Calculated properties

Cd3Mg2S3Te2 [I-4m2]; HSE06; calculated band gap 1.87 eV
rhombohedral Cs4RbCuSb2 [R-3m], uniaxial strain ∥ [1-100]: +2%; HLE17; calculated smallest direct gap 1.431 eV
Cu3Sb4 [C2/m], at 7.5 GPa; PBEsol; reflectance at 589 nm 75.00 %; refractive index at 589 nm 2.361; extinction coefficient at 589 nm 5.145; refractive index at 193 nm 0.816; extinction coefficient at 193 nm 2.412
hexagonal TaAg3Al2 [P63/mmc]; r2SCAN; density 9.184 g/cm³; mean distance to the nearest neighbour 2.677 Å; lattice constant a 4.416 Å; lattice constant c 11.96 Å; mean distance from the Ag site to its first shell of neighbours 2.907 Å